Simulation summary

When Cs₂LuInI₆ (P4/mmm) (P4/mmm site ordering, fraction of unlike pairs = 33%) is calculated with r²SCANh (remark: doubtful: it includes the strain energy of another functional's geometry), the energy relative to the Fm-3m order is 95.05 meV/atom.